First-principles data

Task: estimate the r2SCAN molecular dynamics result for the recoil ejection of Br from the surface of β-Si3N4(0001) with 6.0 NH2 and 6.0 NH per nm², then modified (NH2 replaced by Br: 0.7 per nm²) (one trajectory with 6.064 eV imparted along the outward normal to Br lying 0.28 Å below the uppermost atom and held to the surface by 1 Br-Si bond, 1.50 nm² surface cell at 0 K).
Answer: magnetisation integrated within the Br's atomic spheres at t = 14.8 fs 0.00 μB, magnetisation integrated within the Br's atomic spheres at t = 28.3 fs 0.00 μB, magnetisation integrated within the Br's atomic spheres at t = 44.8 fs 0.00 μB, magnetisation integrated within the Br's atomic spheres at t = 61.3 fs 0.00 μB and magnetisation integrated within the Br's atomic spheres at t = 79.3 fs 0.00 μB